Calculated properties

* Pb2LaTaO6 (space group R-3): PBEsol (remark: doubtful: it includes the strain energy of another functional's geometry) enthalpy of formation -2.4 eV/atom